Simulation summary

| compound | system | theory | remark | impurity segregation energy with respect to the substitutional position in bulk Cu (negative = attractive) [eV] |
|---|---|---|---|---|
| Ti solute at the Σ13 (431)/[-111] symmetrical tilt grain boundary of fcc Cu | Cu substitutional site, 3.1 Å off the boundary plane, 1 solute/0.98 nm² | DFT (r2SCAN) | this method missed its lab check | -0.24 |